Computed values

AgAuInBSe₄ (I4̄, #82) by r2SCAN → calculated density 6.657 g/cc, average nearest-neighbour interatomic distance 2.289 Å, cell length a 5.899 Å, c-axis length 10.70 Å, average distance d_avg from Ag to the 4 nearest atoms 2.695 Å, average distance d_avg from Au to the 4 nearest atoms 2.595 Å
FeCo7 (P-6m2), (11-20) surface, 3.7 Å film by PBEsol → specific surface energy 2.89 J/m^2
rock-salt SrS(001) slab, 14.9 Å thick layer by AM05 → conduction band minimum below the vacuum level 1.64 eV
ZrNiSi (P6₃mc, #186) by r2SCAN (remark: doubtful: it includes the strain energy of another functional's geometry) → heat of formation -0.90 eV/atom
Nb3V (Fm-3m), (110) surface, 9.1 Å film by r2SCAN → WF 4.62 eV
FePt4 (I4/m) by r2SCAN → heat of formation -0.19 eV/atom
MoVS3Se (Cm), sheet, 1 layer by r2SCAN+D3(BJ) → density of states within about 0.2 eV of the Fermi energy 0.539 states/eV per atom
Y₆AuSe₅(010) slab (C2/m, #12), 18.2 Å thick layer by r2SCAN → density of states within about 0.2 eV of the Fermi energy 0.374 states/eV per atom
MnAuO₃(100) slab (P2₁/m, #11), 17.8 Å thick layer by GAM (remark: not the ground state; doubtful: it includes the strain energy of another functional's geometry) → specific surface energy 1.02 J/m^2
BiBO₃ (P2₁/c, #14), hafnium substituting for bismuth (Hf_Bi), site fraction 1/8 by PBEsol (remark: doubtful: two programs disagree under PBEsol) → substitution energy -4.38 eV
Cs₂PoI₆(111) slab (Fm3̄m, #225), 6.8 Å thick layer by HSEsol → calculated Eg^dir 2.797 eV
Y₂Ir₅P₂ (P4/mmm, #123), neutral vacant phosphorus site (Va_P), calculated in a cell of 36 atoms by PBEsol → density of states within about 0.4 eV of the Fermi energy 0.497 states/eV per atom
FePt₃Ni₁₂ (Fmmm, #69), gold substituting for nickel (Au_Ni) (next to 8 Ni and 4 Pt), site fraction 1/24 by r2SCAN → density of states within about 0.4 eV of the Fermi energy 0.936 states/eV per atom, spin polarisation in the vicinity of the Fermi level -66.85 %, net μ_spin per cell 26.57 μ_B, maximum local spin moment 3.264 μ_B
CuAu-I-type PtMn, ruthenium substituting for manganese (Ru_Mn), site fraction 1/16 by PBEsol → mean distance between the dopant and its 12 nearest neighbours 2.695 Å, relative variation of the volume per atom 0.011 %
Na₂ZrTeO₆ (R3̄, #148), vanadium substituting for zirconium, site fraction 1/4 by HSE06 (remark: doubtful) → calculated largest eigenvalue gap in the neighborhood of the Fermi level 2.787 eV
HfSeH₂ (R3̄m, #166), nanosheet, 3 ML by HSE12s+SOC → calculated band gap Eg 1.39 eV
Pd₄Ag (Immm, #71) by PET-OMAD-S (machine-learned potential) → heat of formation 0.00 eV/atom
beta-CsBiS₂(001) slab, 10.8 Å thick layer by r2SCAN+SOC → conduction band minimum below the vacuum level 2.62 eV
MgVO3 (Cmcm), Ta substituting for V, 1 in 6 by PBEsol (remark: doubtful) → substitution energy 0.05 eV
ScRu4Sn3 (I4/mmm), (100) surface, 11.2 Å film by r2SCAN → WF 4.51 eV
Rb₂PdSSe (Cmc2₁, #36) by SCAN+rVV10 → calculated largest eigenvalue gap in the neighborhood of the Fermi level 1.268 eV, calculated ε(lowest unoccupied) − ε(highest occupied) 1.268 eV
Zr₂NbCN₂(112̄0) slab (P3̄m1, #164), 9.6 Å thick layer by SOGGA → WF 2.98 eV
SrGaTaO₅(110) slab (C2/c, #15), 10.4 Å thick layer by WC (remark: doubtful: it includes the strain energy of another functional's geometry) → specific surface energy 0.91 J/m^2
BaSn2Te3 (C2/c) by HSE06 → calculated Eg^dir 1.364 eV
Ti₂CF₂ MXene by r2SCAN+D3(BJ) → cell length a 3.034 Å, c-axis length 6.924 Å, calculated density 4.384 g/cc, average nearest-neighbour interatomic distance 2.107 Å, avg. interlayer spacing 6.924 Å
Sn₃Se₃S (P2₁/m, #11), nanosheet, 2 ML by HSE06 → IP 5.03 eV
MgLa₂Zn₃Al₄ (P4̄m2, #115), neutral magnesium antisite on the lanthanum site (Mg_La), calculated in a cell of 30 atoms by r2SCAN → density of states within about 0.4 eV of the Fermi energy 0.334 states/eV per atom
Ta₅Cu (C2/m, #12) by EAM (force field) (remark: doubtful: it relaxed to a cell whose proportions differ from the given one's by over 8%) → average volume per atom 17.0 Å3/atom
Zr₆RhSn (Pm3̄, #200), neutral zirconium antisite on the tin site (Zr_Sn), calculated in a cell of 32 atoms by SCAN+rVV10 → density of states within about 0.4 eV of the Fermi energy 1.159 states/eV per atom
Mo₃ReS₄Se₄ (Imm2, #44), scandium substituting for molybdenum (Sc_Mo) (next to 4 S and 2 Se), site fraction 1/6 by rVV10 → substitution energy -2.27 eV
ZrPdIn5 (P4/mmm) by optB88-vdW (remark: doubtful: it includes the strain energy of another functional's geometry) → heat of formation -0.19 eV/atom
WSn₃S₅Se₃ (Cm, #8), neutral native tungsten interstitial (Wᵢ), supercell size: 24 atoms, reference: pure elements by PBEsol → E_f -0.69 eV